{"compound": "Ag2ZnSi2", "space_group": "C2/m", "method": "DFT (LDA)", "density of states within about 0.2 eV of the Fermi energy [states/eV per atom]": 0.316, "Hill shear modulus [GPa]": 29.60, "Young's modulus E in the Hill approximation [GPa]": 81.48, "Poisson's ratio νH in the Hill approximation": 0.376, "polycrystalline longitudinal sound velocity [km/s]": 4.757, "shear sound speed (polycrystalline) [km/s]": 2.120}
{"compound": "MnCoHfSi2", "space_group": "No. 119", "method": "DFT (LDA)", "density of states within about 0.2 eV of the Fermi energy [states/eV per atom]": 0.715, "Hill shear modulus [GPa]": 87.85, "Young's modulus E in the Hill approximation [GPa]": 231.2, "elastic modulus C11 [GPa]": 290.3, "elastic modulus C12 [GPa]": 162.2, "elastic modulus C13 [GPa]": 168.7}